| compound | case | functional | remark | low-frequency dielectric constant for E ⊥ c, clamped cell | static dielectric constant parallel to c at constant strain, ε∥^S |
|---|---|---|---|---|---|
| calcium- and titanium-codoped wurtzite AlN, with 4.17% and 4.17% of cation sites occupied, respectively | stress-free, one quasi-random Al44Ca2Ti2N48 cell | r2SCAN | - | 8.33 | 10.08 |
| wurtzite AlN with La on 8.33% of the cation sites | (0001) film at +2% biaxial strain, one quasi-random Al44La4N48 cell | r2SCAN | not checked against measurements | 9.89 | 11.80 |
| gallium-doped wurtzite Al0.75Sc0.25N (16.7% of cation sites) | stress-free, one quasi-random Al28Sc12Ga8N48 cell | HSE06 | - | 9.15 | 11.83 |
| wurtzite AlN with P on 2.08% of the anion sites | stress-free, Al48PN47 cell | HSE06 | - | 7.88 | 9.41 |
| magnesium- and titanium-codoped wurtzite GaN, with 8.33% and 8.33% of cation sites occupied, respectively | (0001) film at +2% biaxial strain, one quasi-random Ga40Mg4Ti4N48 cell | LDA | not checked against measurements | 11.12 | 12.83 |
| wurtzite GaN with Sr on 12.5% of the cation sites and Ti on 12.5% of the cation sites | stress-free, one quasi-random Ga36Sr6Ti6N48 cell | PBEsol | not checked against measurements | 12.73 | 14.41 |
| wurtzite AlN with Y on 8.33% of the cation sites | (0001) film at -1% biaxial strain, one quasi-random Al44Y4N48 cell | LDA | not checked against measurements | 8.65 | 10.41 |
| wurtzite GaN with Sc on 50% of the cation sites, with the dopants confined to every second basal plane | stress-free, Ga24Sc24N48 cell | r2SCAN+rVV10 | not checked against measurements | 11.67 | 13.23 |